Calculated properties

Within DFT (LDA), La-doped polar orthorhombic ZrO2 (Pca2₁) with La on 12.5% of cation sites and charge-compensating vacancies on 3.12% of O sites ((001) epitaxial film, +2% biaxial strain, alloy modeled by one Zr28La4O62 SQS) (remark: not checked against measurements; the polar phase is strongly distorted) is found to have a mean static permittivity (at fixed strain) of 34.5, a static permittivity normal to the film (at fixed strain) of 42.8, a mean optical permittivity of 5.36, a static permittivity along the long axis a (at fixed strain) of 24.9, a static permittivity along b (at fixed strain) of 36.0 and a static permittivity along the polar axis c (at fixed strain) of 42.8.
vacancy-compensated Mg-doped Hf0.5Zr0.5O2 (monoclinic, P21/c) with 3.12% Mg on cation sites and 1.56% vacancies on O sites (-2% biaxial strain relative to the polar phase's (001) plane, lowest-energy orientation for this phase, one Zr16Hf15MgO63 SQS cell) was studied in r2SCAN+rVV10 (remark: not checked against measurements), where its mean static permittivity (at fixed strain) equals 17.3, its static permittivity normal to the film (at fixed strain, with its long axis along the film's normal and its twofold axis in the film's plane) equals 15.0, its mean optical permittivity equals 4.70, its lowest principal static permittivity (at fixed strain) equals 14.6, its middle principal static permittivity (at fixed strain) equals 18.2 and its highest principal static permittivity (at fixed strain) equals 19.1.
Within DFT-PBEsol, polar orthorhombic (Pca21) ZrO2 with Al on 12.5% of the cation sites and compensating vacancies on 3.12% of the O sites, with the dopants filling adjacent cation planes in turn, normal to the polar phase's a axis (stress-free, Zr28Al4O62 cell) (remark: the polar phase is strongly distorted; linear only in small fields) is found to have a mean static permittivity (at fixed strain) of 36.6, a static permittivity along the long axis a (at fixed strain) of 21.2, a static permittivity along b (at fixed strain) of 32.3 and a static permittivity along the polar axis c (at fixed strain) of 56.2.
monoclinic (P21/c) ZrO2 (clamped to the polar phase's (011) plane at -3% biaxial strain, in its own lowest orientation) was studied in DFT (r2SCAN) (remark: not checked against measurements), where its mean static permittivity (at fixed strain) equals 21.2, its static permittivity normal to the film (at fixed strain, with its long axis at about 45° to the film's normal, its twofold axis in the film's plane and the normal within its acute angle) equals 19.5, its mean optical permittivity equals 4.84, its lowest principal static permittivity (at fixed strain) equals 17.1, its middle principal static permittivity (at fixed strain) equals 21.3 and its highest principal static permittivity (at fixed strain) equals 25.1.
tetragonal (P42/nmc) HfO2 with Y on 3.12% of the cation sites, Gd on 3.12% of the cation sites and compensating vacancies on 1.56% of the O sites (stress-free, one quasi-random Hf30YGdO63 cell) was studied in DFT (r2SCAN) (remark: the same calculation in r2SCAN+rVV10 missed its lab check; the tetragonal cell is distorted, and is tetragonal only on average; functionals disagree widely), where its mean static permittivity (at fixed strain) equals 42.4, its lowest principal static permittivity (at fixed strain) equals 20.8, its middle principal static permittivity (at fixed strain) equals 40.9 and its highest principal static permittivity (at fixed strain) equals 65.4.
rutile TiO2 with 2 Ga_Ti and 1 V_O per 8-f.u. cell (lowest-energy configuration found, (001) film under -2% biaxial strain, space group Cm, ideal rutile axes with a ≤ b, single domain at 0 K and constant strain) was studied in DFT (LDA) (remark: the same calculation in r2SCAN+rVV10 missed its lab check; functionals disagree on whether it's polar; undoped rutile TiO2 comes out much too soft), where its mean static permittivity equals 220, its static permittivity normal to the film equals 52.2, its static permittivity along a equals 305, its static permittivity along b equals 305 and its static permittivity along c equals 52.2.
Within DFT (r2SCAN), vacancy-compensated In-doped HfO2 (monoclinic, P21/c) with 18.8% In on cation sites and 4.69% vacancies on O sites (fully relaxed, single Hf26In6O61 SQS) is found to have a mean static permittivity (at fixed strain) of 16.4, a lowest principal static permittivity (at fixed strain) of 14.1, a middle principal static permittivity (at fixed strain) of 17.0 and a highest principal static permittivity (at fixed strain) of 18.2.
monoclinic (P21/c) Hf0.5Zr0.5O2 with Y on 6.25% of the cation sites and compensating vacancies on 1.56% of the O sites (clamped to the polar phase's (001) plane at +3% biaxial strain, in its own lowest orientation, one quasi-random Hf15Zr15Y2O63 cell) was studied in r2SCAN+rVV10 (remark: not checked against measurements), where its mean static permittivity (at fixed strain) equals 18.6, its static permittivity normal to the film (at fixed strain, with its long axis in the film's plane and its twofold axis in the film's plane) equals 20.2, its mean optical permittivity equals 4.62, its lowest principal static permittivity (at fixed strain) equals 16.2, its middle principal static permittivity (at fixed strain) equals 19.3 and its highest principal static permittivity (at fixed strain) equals 20.2.
Within r2SCAN+rVV10 with PBEsol's Born charges and ε∞, perovskite SrTiO3 with 2 In for Ti and 1 O vacancy in 8 formula units (lowest arrangement found, stress-free, space group P1, pseudocubic axes a ≤ b ≤ c, single domain at 0 K and fixed strain) (remark: this method missed its lab check; the cell is polar, so this may be a frozen ferroelectric's response; omits the quantum motion that keeps real SrTiO3 non-polar) is found to have a mean static permittivity of 95.1, a static permittivity along a of 139, a static permittivity along b of 101 and a static permittivity along c of 45.3.
Within DFT-PBEsol, Ti-doped monoclinic ZrO2 (P21/c) with 6.25% of cation sites substituted (+3% biaxial strain relative to the polar phase's (111) plane, lowest-energy orientation for this phase, one Zr30Ti2O64 SQS cell) (remark: not checked against measurements) is found to have a mean static permittivity (at fixed strain) of 24.0, a static permittivity normal to the film (at fixed strain, with its long axis at about 55° to the film's normal, its twofold axis at about 55° to the film's normal and the normal within its obtuse angle) of 24.2, a mean optical permittivity of 5.58, a lowest principal static permittivity (at fixed strain) of 18.6, a middle principal static permittivity (at fixed strain) of 25.5 and a highest principal static permittivity (at fixed strain) of 27.9.
Within DFT (r2SCAN), t-phase Hf0.5Zr0.5O2 (P42/nmc) with 12.5% La (cation-site basis) and 3.12% compensating O vacancies (O-site basis) (+2% biaxial strain relative to the polar phase's (001) plane, lowest-energy orientation for this phase, one Hf14Zr14La4O62 SQS cell) (remark: the same calculation in r2SCAN+rVV10 missed its lab check; the tetragonal cell is distorted, and is tetragonal only on average) is found to have a mean static permittivity (at fixed strain) of 39.4, a static permittivity normal to the film (at fixed strain, with its fourfold axis in the film's plane) of 42.5, a lowest principal static permittivity (at fixed strain) of 28.5, a middle principal static permittivity (at fixed strain) of 41.9 and a highest principal static permittivity (at fixed strain) of 48.0.
Within DFT (r2SCAN), monoclinic (P21/c) ZrO2 with Sn on 6.25% of the cation sites and uncompensated vacancies on 1.56% of the O sites (stress-free, one quasi-random Zr30Sn2O63 cell) (remark: not checked against measurements) is found to have a mean static permittivity (at fixed strain) of 20.7, a mean optical permittivity of 4.95, a lowest principal static permittivity (at fixed strain) of 17.0, a middle principal static permittivity (at fixed strain) of 21.6 and a highest principal static permittivity (at fixed strain) of 23.5.
anatase TiO2:B (2 B replacing Ti, 1 O vacancy, 16-formula-unit cell) (lowest-energy configuration in the search, zero-stress geometry, symmetry P-1, a ≤ b along the parent anatase axes, single-domain crystal at constant strain, 0 K) was studied in DFT (LDA) (remark: the same calculation in r2SCAN+rVV10 missed its lab check), where its mean static permittivity equals 30.7, its static permittivity along a equals 36.2, its static permittivity along b equals 34.1 and its static permittivity along c equals 21.6.
Within DFT-PBEsol, monoclinic (P21/c) HfO2 with In on 12.5% of the cation sites and Ta on 12.5% of the cation sites (stress-free, one quasi-random Hf24In4Ta4O64 cell) is found to have a mean static permittivity (at fixed strain) of 19.3, a lowest principal static permittivity (at fixed strain) of 15.7, a middle principal static permittivity (at fixed strain) of 20.3 and a highest principal static permittivity (at fixed strain) of 21.9.
(Al + V)-doped rutile TiO2 (8-f.u. cell, Ti sites substituted with 1 Al and 1 V) (lowest-energy ordering found, stress-free lattice, symmetry P1, ideal rutile axes chosen so that a ≤ b, single domain, mechanically clamped response at 0 K) was studied in r2SCAN+rVV10 with PBEsol's Born charges and ε∞ (remark: this method missed its lab check; the cell is polar, so this may be a frozen ferroelectric's response; undoped rutile TiO2 comes out much too soft), where its mean static permittivity equals 57.1, its static permittivity along a equals 52.7, its static permittivity along b equals 55.7 and its static permittivity along c equals 63.0.
the perovskite polymorph of SrSnO3 ((001) epilayer, biaxial strain -2%, SG P21/m, pseudocubic a ≤ b, single domain, T = 0 K, const. strain) was studied in DFT-PBEsol (remark: not checked against measurements), where its mean static permittivity equals 16.2, its static permittivity normal to the film equals 18.2, its static permittivity along a equals 14.6, its static permittivity along b equals 15.8 and its static permittivity along c equals 18.2.
Within DFT-PBEsol, Ca-doped SrTiO3 perovskite (4 Ca replacing Sr per 8 f.u.) (one quasi-random cell, (110) film clamped to the lattice of SrRuO3, space group P1, pseudocubic axes a ≤ b, single domain at 0 K and fixed strain) (remark: the same calculation in r2SCAN+rVV10 missed its lab check; the perovskite cell's tilts and polarity may come from its cation order; a very soft mode makes the permittivity uncertain normal to the film; functionals give different space groups; for one orientation of the dopants; the cell is polar, so this may be a frozen ferroelectric's response; omits the quantum motion that keeps real SrTiO3 non-polar) is found to have a mean static permittivity of 319, a static permittivity normal to the film of 139, a static permittivity along a of 231, a static permittivity along b of 42.2 and a static permittivity along c of 680.
monoclinic (P21/c) Hf0.5Zr0.5O2 with Ce on 6.25% of the cation sites (clamped to the polar phase's (001) plane at -2% biaxial strain, in its own lowest orientation, one quasi-random Hf15Zr15Ce2O64 cell) was studied in DFT-PBEsol (remark: not checked against measurements), where its mean static permittivity (at fixed strain) equals 19.4, its static permittivity normal to the film (at fixed strain, with its long axis along the film's normal and its twofold axis in the film's plane) equals 16.6, its mean optical permittivity equals 5.31, its lowest principal static permittivity (at fixed strain) equals 16.4, its middle principal static permittivity (at fixed strain) equals 20.2 and its highest principal static permittivity (at fixed strain) equals 21.5.
t-phase HfO2 (P42/nmc) with 18.8% Ga (cation-site basis) and 4.69% compensating O vacancies (O-site basis) (fully relaxed, single Hf26Ga6O61 SQS) was studied in r2SCAN+rVV10 (remark: this method missed its lab check; the tetragonal cell is distorted, and is tetragonal only on average), where its mean static permittivity (at fixed strain) equals 22.7, its lowest principal static permittivity (at fixed strain) equals 18.2, its middle principal static permittivity (at fixed strain) equals 23.5 and its highest principal static permittivity (at fixed strain) equals 26.5.
Within DFT (r2SCAN), HfO2 in the tetragonal P42/nmc phase (polar-phase (011) in-plane lattice, ε_∥ = -3%, this phase in its lowest-energy epitaxial orientation) (remark: the same calculation in r2SCAN+rVV10 missed its lab check; the tetragonal cell is distorted, and is tetragonal only on average) is found to have a mean static permittivity (at fixed strain) of 18.0, a static permittivity normal to the film (at fixed strain, with its fourfold axis at about 45° to the film's normal) of 13.8, a lowest principal static permittivity (at fixed strain) of 13.0, a middle principal static permittivity (at fixed strain) of 19.4 and a highest principal static permittivity (at fixed strain) of 21.7.
Within hybrid DFT (HSE06), polar orthorhombic (Pca21) Hf0.5Zr0.5O2 with Y on 12.5% of the cation sites and Nb on 12.5% of the cation sites (fully relaxed, single Hf12Zr12Y4Nb4O64 SQS) is found to have a mean static permittivity (at fixed strain) of 26.0, a static permittivity along the long axis a (at fixed strain) of 21.4, a static permittivity along b (at fixed strain) of 28.0 and a static permittivity along the polar axis c (at fixed strain) of 28.6.
perovskite SrTiO3 with 1 W for Ti and 1 Sr vacancy in 4 formula units (lowest arrangement found, stress-free, space group P1, pseudocubic axes a ≤ b ≤ c, single domain at 0 K and fixed strain) was studied in DFT (LDA) (remark: the same calculation in r2SCAN+rVV10 missed its lab check; the cell is polar, so this may be a frozen ferroelectric's response; omits the quantum motion that keeps real SrTiO3 non-polar), where its mean static permittivity equals 150, its static permittivity along a equals 184, its static permittivity along b equals 208 and its static permittivity along c equals 58.7.
Within DFT-PBEsol, Gd-doped polar orthorhombic HfO2 (Pca2₁) with Gd on 12.5% of cation sites and charge-compensating vacancies on 3.12% of O sites ((111) epitaxial film, -2% biaxial strain, alloy modeled by one Hf28Gd4O62 SQS) (remark: not checked against measurements) is found to have a mean static permittivity (at fixed strain) of 22.2, a static permittivity normal to the film (at fixed strain) of 23.4, a mean optical permittivity of 5.02, a static permittivity along the long axis a (at fixed strain) of 19.9, a static permittivity along b (at fixed strain) of 23.3 and a static permittivity along the polar axis c (at fixed strain) of 23.4.
the perovskite polymorph of SrTiO3 ((001) film clamped to the lattice of SrMoO3, space group Ima2, pseudocubic axes a ≤ b, single domain at 0 K and fixed strain) was studied in DFT (LDA) (remark: the same calculation in r2SCAN+rVV10 missed its lab check; the cell is polar, so this may be a frozen ferroelectric's response; omits the quantum motion that keeps real SrTiO3 non-polar), where its mean static permittivity equals 110, its static permittivity normal to the film equals 105, its static permittivity along a equals 113, its static permittivity along b equals 113 and its static permittivity along c equals 105.
tetragonal (P42/nmc) ZrO2 with Li on 6.25% of the cation sites and compensating vacancies on 4.69% of the O sites (stress-free, one quasi-random Zr30Li2O61 cell) was studied in hybrid DFT (HSE06) (remark: the same calculation in r2SCAN+rVV10 missed its lab check; the tetragonal cell is distorted, and is tetragonal only on average; linear only in small fields), where its mean static permittivity (at fixed strain) equals 30.5, its lowest principal static permittivity (at fixed strain) equals 24.6, its middle principal static permittivity (at fixed strain) equals 28.5 and its highest principal static permittivity (at fixed strain) equals 38.4.
polar orthorhombic (Pca21) Hf0.5Zr0.5O2 with Fe on 12.5% of the cation sites and compensating vacancies on 3.12% of the O sites (stress-free, one quasi-random Hf14Zr14Fe4O62 cell) was studied in DFT (r2SCAN), where its mean static permittivity (at fixed strain) equals 25.4, its static permittivity along the long axis a (at fixed strain) equals 21.1, its static permittivity along b (at fixed strain) equals 25.7 and its static permittivity along the polar axis c (at fixed strain) equals 29.5.
vacancy-compensated Gd-doped HfO2 (monoclinic, P21/c) with 6.25% Gd on cation sites and 1.56% vacancies on O sites (+2% biaxial strain relative to the polar phase's (111) plane, lowest-energy orientation for this phase, one Hf30Gd2O63 SQS cell) was studied in r2SCAN+rVV10 (remark: not checked against measurements), where its mean static permittivity (at fixed strain) equals 18.1, its static permittivity normal to the film (at fixed strain, with its long axis at about 55° to the film's normal, its twofold axis at about 55° to the film's normal and the normal within its obtuse angle) equals 18.8, its mean optical permittivity equals 4.65, its lowest principal static permittivity (at fixed strain) equals 15.5, its middle principal static permittivity (at fixed strain) equals 19.2 and its highest principal static permittivity (at fixed strain) equals 19.7.
rutile TiO2 with 1 Bi for Ti and 1 F for O in 8 formula units (lowest arrangement found, stress-free, space group Cm, the ideal rutile cell's axes a ≤ b, single domain at 0 K and fixed strain) was studied in r2SCAN+rVV10 with PBEsol's Born charges and ε∞ (remark: this method missed its lab check; undoped rutile TiO2 comes out much too soft), where its mean static permittivity equals 52.7, its static permittivity along a equals 45.5, its static permittivity along b equals 45.5 and its static permittivity along c equals 67.0.
t-phase Hf0.5Zr0.5O2 (P42/nmc) with 6.25% Al (cation-site basis) and 1.56% compensating O vacancies (O-site basis) (fully relaxed, single Hf15Zr15Al2O63 SQS) was studied in hybrid DFT (HSE06) (remark: the same calculation in r2SCAN+rVV10 missed its lab check; the tetragonal cell is distorted, and is tetragonal only on average; the cell is held, and may deform if free; linear only in small fields; functionals disagree widely), where its mean static permittivity (at fixed strain) equals 31.3, its lowest principal static permittivity (at fixed strain) equals 18.7, its middle principal static permittivity (at fixed strain) equals 26.6 and its highest principal static permittivity (at fixed strain) equals 48.5.
Within r2SCAN+rVV10 with PBEsol's Born charges and ε∞, anatase-type TiO2 doped with 1 Ti-site Sc and 1 O-site F per 8 formula units (lowest arrangement found, stress-free, space group Cmm2, the ideal anatase cell's axes a ≤ b, single domain at 0 K and fixed strain) (remark: this method missed its lab check) is found to have a mean static permittivity of 46.1, a static permittivity along a of 46.5, a static permittivity along b of 68.5 and a static permittivity along c of 23.5.
tetragonal (P42/nmc) ZrO2 with S on 6.25% of the anion sites (Zr32O60S4 cell at its equilibrium lattice parameters) was studied in r2SCAN+rVV10 (remark: this method missed its lab check; the tetragonal cell is distorted, and is tetragonal only on average), where its mean static permittivity (at fixed strain) equals 33.2, its lowest principal static permittivity (at fixed strain) equals 20.9, its middle principal static permittivity (at fixed strain) equals 37.4 and its highest principal static permittivity (at fixed strain) equals 41.4.
Within r2SCAN+rVV10, t-phase HfO2 (P42/nmc) with 18.8% Dy (cation-site basis) and 4.69% compensating O vacancies (O-site basis) (fully relaxed, single Hf26Dy6O61 SQS) (remark: this method missed its lab check; the tetragonal cell is distorted, and is tetragonal only on average; nearer to cubic than to tetragonal) is found to have a mean static permittivity (at fixed strain) of 28.7, a lowest principal static permittivity (at fixed strain) of 25.1, a middle principal static permittivity (at fixed strain) of 26.1 and a highest principal static permittivity (at fixed strain) of 34.8.